G₀W₀@r2SCAN run on V2PdC (P63/mmc), start: r²SCAN finished: Fermi-level renormalisation factor Z from single-shot GW on r²SCAN = 0.66, reduction in band dispersion at EF by G₀W₀ corrections to r²SCAN = 0.00 %, occupied quasiparticle bandwidth from one-shot GW on r2SCAN = 7.49 eV
G₀W₀@r2SCAN run on TiNbIr2 (P4/mmm), start: r²SCAN finished: Fermi-level renormalisation factor Z from single-shot GW on r²SCAN = 0.71, reduction in band dispersion at EF by G₀W₀ corrections to r²SCAN = -8 %, occupied quasiparticle bandwidth from one-shot GW on r2SCAN = 9.11 eV